DFT results

an O vacancy near the interface of SiO2 on both polar faces of 4H-SiC (depth 0.9 Å in a-SiO2 from interface 1, on Si-face 4H-SiC (0001)) was studied in HISS (remark: one site in one model; a metastable level in HSE06; the same calculation in HSE06 missed its lab check), where its transition level above valence band of 4H-SiC (+2/+1) equals 1.29 eV and its transition level above valence band of 4H-SiC (+1/0) equals 0.06 eV.